Formula & Symmetry & System & Functional & Result \\
\hline
CsSbTe$_{2}$ & R3m & applied [0001]–[11$\bar{2}$0] shear of +2.4% & r²SCAN & E$_{strain}$ 1.198 meV/atom; τ 0.398 GPa \\
ordered Si$_{2.5}$Ge$_{0.5}$C$_{2}$ & Imm2 & +1% [100] uniaxial strain & PET-MAD-S 1.6 (machine-learned potential) & E$_{strain}$ 1.050 meV/atom; uniaxial stress (tension positive) 2.868 GPa \\
Ge & P43212 & +3% biaxial strain in the (100) plane, other dimensions held & PET-OMat-S (machine-learned potential) & E$_{strain}$ 15.07 meV/atom; mean biaxial stress (tension positive) 3.411 GPa \\
TiMoGe & Pnma & +2% axial strain along [010] at fixed cross-section & PET-OMat-S (machine-learned potential) & E$_{strain}$ 4.364 meV/atom; uniaxial stress (tension positive) 4.294 GPa \\
IrCo5Ni & Cmmm & +2% biaxial strain in the (100) plane & MACE-MPA-0 (machine-learned potential) & E$_{strain}$ 7.987 meV/atom; mean biaxial stress (tension positive) 5.149 GPa \\
Fe$_{3}$PtNi$_{2}$ & Cmmm & applied [001]–[100] shear of +1.2% & SevenNet-l3i5 (machine-learned potential) & E$_{strain}$ 0.377 meV/atom; τ 0.819 GPa \\
Hf$_{3}$Zr$_{2}$VN$_{6}$ & P3m1 & (0001)-plane biaxial strain: +1% & MACE-MPA-0 (machine-learned potential) & E$_{strain}$ 3.641 meV/atom; mean biaxial stress (tension positive) 5.093 GPa \\
L12 VRh$_{3}$ & - & (001)-plane biaxial strain: +1.6% & PET-MAD-S 1.6 (machine-learned potential) & E$_{strain}$ 7.845 meV/atom; mean biaxial stress (tension positive) 5.775 GPa \\